compound  symmetry  theory  result
AlHfNiPd  P-6m2  PBEsol+DMFT  maximum long-time d-shell magnetic moment in the paramagnetic phase 0.045 μB; largest instantaneous d-shell moment m_inst 1.014 μB; quasiparticle mass renormalization 1.067
Al₈CoCuNi₄  P2/m  MACE-MPA-0 (machine-learned potential)  Voigt–Reuss–Hill shear modulus 78.68 GPa; Young's modulus E in the Hill approximation 199.0 GPa; polycrystalline Poisson's ratio ν (Hill average) 0.265; isotropic aggregate V_P 6.939 km s⁻¹; v_t (polycrystal) 3.926 km s⁻¹; θ_D from the mean sound velocity 548.4 K